DFT results

With r²SCAN, we obtain for orthorhombic AgLiZn6 (space group Pmm2) a density of 7.33 g cm⁻³, a formation energy with respect to competing phases of 17 meV atom⁻¹, a cohesion energy of 1.76 eV per atom and a N(EF) of 0.22 per eV per atom. With r²SCAN, we obtain for rhombohedral AgAl2Y (space group R-3m) a formation energy from the elements of -0.46 eV per atom.